{"formula": "InP", "case": "uniaxially strained by +1.6% along [110]", "xc": "GFN1-xTB (tight binding)", "E_strain [meV/atom]": 1.481, "uniaxial stress σ (positive in tension) [GPa]": 1.132}
{"formula": "ordered Sn0.5Ge0.2Si0.3", "sg": "Imm2", "case": "(100) in-plane biaxial strain of -0.8%", "xc": "MACE-MPA-0 (machine-learned potential)", "E_strain [meV/atom]": 0.946, "average of the two in-plane principal stresses (tension taken as positive) [GPa]": -0.687}
{"formula": "3R-WS2", "sg": "R3m", "case": "-1.2% biaxial strain in the (0001) plane", "xc": "rev-vdW-DF2", "E_strain [meV/atom]": 5.172, "average of the two in-plane principal stresses (tension taken as positive) [GPa]": -3.630}
{"formula": "SrHfO3", "sg": "Cmcm", "case": "(010)-plane biaxial strain: +3%, cell clamped out of plane", "xc": "DFT-PBEsol", "E_strain [meV/atom]": 26.54, "average of the two in-plane principal stresses (tension taken as positive) [GPa]": 9.927}
{"formula": "ordered SnS0.25Se0.25Te0.5", "sg": "R3m", "case": "(11-20) in-plane biaxial strain of +2.4%", "xc": "optB88-vdW", "remark": "doubtful: the cells may differ in a second way, such as a distortion that only some of them made, so their differences needn't come from the stated change", "E_strain [meV/atom]": 6.282}
{"formula": "NaBC", "sg": "P6_3/mmc", "case": "(0001) in-plane biaxial strain of -3%", "xc": "TM", "E_strain [meV/atom]": 31.70, "average of the two in-plane principal stresses (tension taken as positive) [GPa]": -19.14}
{"formula": "YPd", "sg": "Cmcm", "case": "uniaxially strained by +2.4% along [010], zero transverse strain", "xc": "MACE-MPA-0 (machine-learned potential)", "E_strain [meV/atom]": 4.957, "uniaxial stress σ (positive in tension) [GPa]": 2.765}
{"formula": "Ag2CdGeTe2Se2", "sg": "C2", "case": "(100) in-plane biaxial strain of -1.5%", "xc": "DFT-PBEsol", "E_strain [meV/atom]": 1.673, "average of the two in-plane principal stresses (tension taken as positive) [GPa]": -0.635}